Simulation summary

Within DFT-PBEsol, ScNbSi2 in Pmn21 (+2.4% (010) biaxial strain) is found to have a V/N of 16.6 Å^3/atom.
CrFeCuIn in P4mm was studied in DFT-PBE (remark: not the ground state; doubtful: it includes the strain energy of another functional's geometry), where its formation energy from the elements equals 0.41 eV atom⁻¹.
Sb4PO4Cl in C2/m was studied in DFT (LDA), where its V/N equals 16.7 Å^3/atom.
Within DFT-r2SCAN, ReSnS2Te2 in Imm2 (+1% (100) biaxial strain) is found to have a V/N of 28.5 Å^3/atom.